Simulation summary

r2SCAN predicts that SrCaU₂O₈ (R3̄m) has an energy above hull of 1 meV/atom, a cohesive energy of 6.59 eV/atom, a density of 7.66 g/cm³ and a formation energy with spin-orbit coupling of -3.498 eV/atom. r2SCAN+rVV10 gives Rb3CaCe3Se8 (R-3m) a spin polarisation of current of 100 %. r2SCAN+U predicts that CaNiP2O7 (P-1) has an elastic constant (C44) of 40.6 GPa, an elastic constant (C55) of 22.3 GPa, an elastic constant (C66) of 54.2 GPa, an elastic constant (C14) of 6.2 GPa, an elastic constant (C15) of -3.6 GPa and an elastic constant (C16) of 0.6 GPa. r2SCAN+U predicts that Li₂PbPuCl₈ (P1̄) has a site moments (Pu) of 3.86 μB.